- In-Ga-Zn oxide (amorphous, 5:1:3 metal atomic ratio), O atom (bonded to 2 In and 2 Zn at 1.92 to 2.21 Å), defect-free, melt-quenched sample 1: LAK on r2SCAN geometries (remark: such values missed their lab check; a learned potential made the glass) ¹⁷O quadrupole coupling constant (C_Q) 0.99 MHz
- dissociation of adsorbed CH2 into CH* and H* on Si-terminated t-MoSi2(112) (tetragonal): r2SCAN+rVV10//rev-vdW-DF2 (remark: the same calculation in rev-vdW-DF2 missed its lab check) E_a from the adsorbed reactant 0.83 eV